Simulation summary

Within r2SCAN, Pd5Bi4 [I4/m] is found to have a 400–700 nm absorption cross section per volume of a sphere in water in the small-particle limit of 18 μm²/μm³ and a 700–1350 nm absorption cross section per volume of a sphere in water in the small-particle limit of 4.0 μm²/μm³.
Within r2SCAN, Y2RhPt [P4/mmm] is found to have a 400–700 nm absorption cross section per volume of a sphere in water in the small-particle limit of 27 μm²/μm³ and a 700–1350 nm absorption cross section per volume of a sphere in water in the small-particle limit of 6.4 μm²/μm³.